Computed values

NiRhPdGa (F-43m) was studied in LDA, where its net magnetic moment μ equals 0.16 μB/atom.